Computed values

[GAM] HgPb3Se4 (P-43m): volume = 40.5 Å3/atom